DFT results

Crystal  System  Method  Remark  ¹⁷O NMR quadrupolar coupling parameter C_Q [MHz]
low-density a-InGaZnO4 model with ρ = 4.75 g·cm⁻³  O atom (bonded to 2 In and 1 Zn; 3.60 Å from the defect) at an O vacancy holding one H (charge +1; as H on metal; the missing O was bonded to 1 In, 1 Ga and 2 Zn; nearest metals Zn at 1.7 Å, Zn at 1.9 Å, Ga at 2.2 Å, In at 2.5 Å and Zn at 3.1 Å)  HSE06 on r2SCAN geometries  such values missed their lab check; a learned potential made the glass  -5.66